{"formula": "Pd6NbMg", "sg": "#123", "case": "neutral point defect V_Pd (next to 4 Mg and 8 Pd), 32-atom cell, from the pure elements", "xc": "r²SCAN+SOC", "remark": "doubtful: it includes the strain energy of another functional's geometry", "defect formation enthalpy ΔHf [eV]": 1.70}
{"formula": "SnHfS2Te2", "sg": "#8", "case": "neutral point defect V_Sn (next to 4 S and 2 Te), 36-atom cell, from the pure elements", "xc": "HSE06", "remark": "doubtful: it includes the strain energy of another functional's geometry", "defect formation enthalpy ΔHf [eV]": 1.31}